H:Si(100)-2×1 with both atoms of every dimer singly terminated, reaction Si-H* + Si2H6 → Si-SiH3* + SiH4 (ligand exchange on a hydrogen-ended surface), calculated in a cell of 1.18 square nanometers by transition-state theory on RPBE//r²SCAN+rVV10 (remark: not checked against measurements) => decadic logarithm of the rate of passage over the barrier (s⁻¹ per empty site) starting from gas at 1 Torr and 100 °C -30.5, decadic logarithm of the rate of passage over the barrier (s⁻¹ per empty site) starting from gas at 1 Torr and 200 °C -23.6, decadic logarithm of the rate of passage over the barrier (s⁻¹ per empty site) starting from gas at 1 Torr and 300 °C -19.1, decadic logarithm of the rate of passage over the barrier (s⁻¹ per empty site) starting from gas at 1 Torr and 400 °C -15.9
α-cristobalite SiO2(101) with 4.9 single silanols per nm², etch step (*O)Si(OH)3 + H3PO4(g) → *OH + Si(OH)3(OPO(OH)2)(g) (H3PO4 breaking the last Si-O back bond; once the site has reacted with 2 H2O), 1.63 nm² cell by transition-state theory on rev-vdW-DF2//r²SCAN+rVV10 (remark: r2SCAN+rVV10 missed its lab check on barriers) => log base 10 of the number of barrier crossings per second per open site from the gas at 250 °C and 1 Torr -6.6, log base 10 of the number of barrier crossings per second per open site from the gas at 600 °C and 1 Torr -4.3, common logarithm of the rate coefficient in s⁻¹ for crossing the barrier from the adsorbed state at 25 °C -18.3, common logarithm of the rate coefficient in s⁻¹ for crossing the barrier from the adsorbed state at 250 °C -5.3, common logarithm of the rate coefficient in s⁻¹ for crossing the barrier from the adsorbed state at 600 °C 1.7